Compound	Space group	Functional	Result
monoclinic RbNpSn2Br8	P2/m, monoclinic	r2SCAN+rVV10	size of the spin moment per neptunium atom with spin-orbit interaction included 3.62 Bohr magnetons; total spin moment (SOC included) 3.88 μB per formula unit
rhombohedral Co2Sb3	R-3c, rhombohedral	r²SCAN	size of the spin moment per cobalt atom with spin-orbit interaction included 0.40 Bohr magnetons; total spin moment (SOC included) 0.77 μB per formula unit
tetragonal Hf2FeCo	P4/mmm, tetragonal	r²SCAN	size of the spin moment per hafnium atom with spin-orbit interaction included 0.27 Bohr magnetons; size of the spin moment per iron atom with spin-orbit interaction included 1.17 Bohr magnetons; size of the spin moment per cobalt atom with spin-orbit interaction included 1.28 Bohr magnetons; total spin moment (SOC included) 1.17 μB per formula unit
orthorhombic LiCeAc2S5	Cmc2_1, orthorhombic	r²SCAN	size of the spin moment per cerium atom with spin-orbit interaction included 0.96 Bohr magnetons